Crystal & Space group & Case & Functional & Remark & Result \\
\hline
AlMo$_{2}$N$_{4}$W & Cm & - & r²SCAN+SOC & - & density of states within about 0.2 eV of the Fermi level 0.353 states/eV per atom \\
B20 GaPt & - & (001) facet, slab thickness = 9.9 Å & LDA & - & density of states within about 0.2 eV of the Fermi level 0.362 states/eV per atom \\
Al$_{2}$Ge$_{2}$S$_{5}$ & P$\bar{3}$m1 & isolated sheet, 2 layers thick & vdW-DF-C09 & doubtful & density of states within about 0.2 eV of the Fermi level 0.041 states/eV per atom \\
Hf3Ge2 & P4/mbm & - & PBEsol & - & density of states within about 0.2 eV of the Fermi level 0.684 states/eV per atom \\
1T-platinum diselenide & - & - & PBE & - & density of states within about 0.2 eV of the Fermi level 0.246 states/eV per atom \\
dicalcium nitride & R$\bar{3}$m & (11$\bar{2}$0) facet, slab thickness = 8.9 Å & LDA & - & density of states within about 0.2 eV of the Fermi level 0.356 states/eV per atom \\
HfTa$_{3}$ & Cmmm & (010) facet, slab thickness = 9.5 Å & PBEsol & - & density of states within about 0.2 eV of the Fermi level 1.542 states/eV per atom \\
gold & - & film, in (111) orientation,, thickness of about 9 Å, with substitution of the outermost Au by Mo & PBE & doubtful & density of states within about 0.2 eV of the Fermi level 0.754 states/eV per atom \\
hcp In & P63/mmc & (0001) surface, 7.9 Å film & LDA & - & density of states within about 0.2 eV of the Fermi level 0.575 states/eV per atom \\
Cu$_{2}$Ni & - & film, in (111) orientation,, thickness of about 13 Å, with substitution of the outermost Cu by Ta & RPBE & - & density of states within about 0.2 eV of the Fermi level 0.834 states/eV per atom; spin polarisation near the Fermi level 18.92 %; largest spin moment on one atom 0.692 μB \\
GeMoSi & I4mm & (110) facet, slab thickness = 6.9 Å & rev-vdW-DF2 & - & density of states within about 0.2 eV of the Fermi level 0.692 states/eV per atom \\
CdNa$_{2}$Pb & F$\bar{4}$3m & (110) facet, slab thickness = 5.3 Å & PBE & - & density of states within about 0.2 eV of the Fermi level 0.230 states/eV per atom \\
HfTiC & Cmmm & - & PBEsol & - & density of states within about 0.2 eV of the Fermi level 0.585 states/eV per atom \\
ThSi2-type BaGe2 & I41/amd & (110) surface, 6.7 Å film & BLYP & - & density of states within about 0.2 eV of the Fermi level 0.289 states/eV per atom \\
CuGeLi$_{2}$ & F$\bar{4}$3m & (110) facet, slab thickness = 8.5 Å & revPBE+D3(BJ) & - & density of states within about 0.2 eV of the Fermi level 0.386 states/eV per atom \\
HfRu & - & film, in (110) orientation,, thickness of about 9 Å, with substitution of the outermost Hf by Al & PBEsol & - & density of states within about 0.2 eV of the Fermi level 0.569 states/eV per atom \\
Au2InGa2 & - & (0001) film, about 13 Å thick (on the ordered crystal's own axes) & LDA & - & density of states within about 0.2 eV of the Fermi level 0.355 states/eV per atom \\
BiPd & P6$_{3}$/mmc & (11$\bar{2}$0) facet, slab thickness = 4.3 Å & PBE & - & density of states within about 0.2 eV of the Fermi level 0.623 states/eV per atom \\
beta-Sn & I41/amd & (110) surface, 8.4 Å film & LDA & doubtful & density of states within about 0.2 eV of the Fermi level 0.596 states/eV per atom \\
ZrTi2 & P6/mmm & (10-10) surface, 4.0 Å film & WC & - & density of states within about 0.2 eV of the Fermi level 2.591 states/eV per atom \\
NiPt$_{5}$Si$_{3}$ & Amm2 & (010) facet, slab thickness = 11.3 Å & r²SCAN & - & density of states within about 0.2 eV of the Fermi level 0.250 states/eV per atom \\
Ti2CN & P4/mmm & - & PBE & - & density of states within about 0.2 eV of the Fermi level 0.309 states/eV per atom; mean Fermi velocity 6.075 10⁵ m/s \\
AsGaTa & C2 & (001) facet, slab thickness = 11.3 Å & LDA & - & density of states within about 0.2 eV of the Fermi level 0.516 states/eV per atom \\
CuP$_{3}$Si$_{2}$ & P3m1 & (11$\bar{2}$0) facet, slab thickness = 7.5 Å & RPBE+D3 & - & density of states within about 0.2 eV of the Fermi level 0.496 states/eV per atom \\
ThCr2Si2-type SrCo2P2 & I4/mmm & (101) surface, 10.6 Å film & PBEsol & doubtful & density of states within about 0.2 eV of the Fermi level 0.647 states/eV per atom \\
Al$_{2}$Cu$_{3}$Ni$_{3}$ & R$\bar{3}$m & (11$\bar{2}$0) facet, slab thickness = 8.1 Å & r²SCAN+rVV10 & - & density of states within about 0.2 eV of the Fermi level 0.570 states/eV per atom \\
AgCo & P$\bar{6}$m2 & (11$\bar{2}$0) facet, slab thickness = 8.1 Å & PBE & doubtful & density of states within about 0.2 eV of the Fermi level 1.125 states/eV per atom \\
tantalum diboride & - & film, in (11$\bar{2}$0) orientation,, with a thickness of about 9 Å & PBEsol & - & density of states within about 0.2 eV of the Fermi level 0.281 states/eV per atom \\
Ni$_{5}$Pd & - & film, in (100) orientation,, ~8 Å thick ({110} of the parent cubic lattice), outermost Ni replaced by Co & PBEsol & - & density of states within about 0.2 eV of the Fermi level 1.309 states/eV per atom; spin polarisation near the Fermi level -75.74 %; largest spin moment on one atom 1.935 μB \\
Hf$_{3}$Sc & P6$_{3}$/mmc & (0001) facet, slab thickness = 7.6 Å & PW91 & - & density of states within about 0.2 eV of the Fermi level 1.878 states/eV per atom \\
hcp copper & - & (10$\bar{1}$0) facet, slab thickness = 8.7 Å & WC & - & density of states within about 0.2 eV of the Fermi level 0.372 states/eV per atom \\
C$_{2}$Ge$_{3}$Si$_{5}$ & I$\bar{4}$m2 & (100) facet, slab thickness = 7.1 Å & rev-vdW-DF2 & - & density of states within about 0.2 eV of the Fermi level 0.219 states/eV per atom \\